Calculated properties

With r2SCAN+rVV10, we obtain for a neutral Sc-on-Ti antisite in ScCoTiSi2 (C2/m) (30-atom cell) a density of states N(E) averaged over approximately EF ± 0.4 eV of 0.584 states/eV per atom.
Calculations on the (0001) surface of Ni3Sn-type AlLa3 (film thickness 5.4 Å) with DFT (r2SCAN) yield a surface energy of 0.82 J/m2.